- KCe(NH2)4 (C2/c): r2SCAN electron effective mass along [010] 0.53 m₀, electron effective mass me* at 4° from a 0.56 m₀, electron mass 4° off the ab-plane normal 0.59 m₀
- Li8TcO6 (R-3): r2SCAN energy separation to the next valence band of the same spin 0.05 eV
- NiSeO3 (C2/m): r2SCAN+U+rVV10 shifted to the HSE06 gap direct optical absorption onset E_onset at 1 μm⁻¹ 4.15 eV, calculated absorption threshold measured from the band-gap energy 0.05 eV, direct optical absorption onset E_onset at 10 μm⁻¹ 4.76 eV, direct absorption coefficient at 589 nm 0.00 per μm, ideal solar cell efficiency for a 0.5 μm thick absorber with direct absorption only 0.0 %
- Sr2Cu3O2Se2 (I4/mmm): r2SCAN electron occupation of the 3d subshell per copper atom 9.6, normalized first moment of the occupied Cu 3d projected density of states about EF -2.34 eV, electron occupation of the 2p subshell per oxygen atom 5.3, normalized first moment of the occupied O 2p projected density of states about EF -3.63 eV, electron occupation of the 4p subshell per selenium atom 5.1, normalized first moment of the occupied Se 4p projected density of states about EF -3.57 eV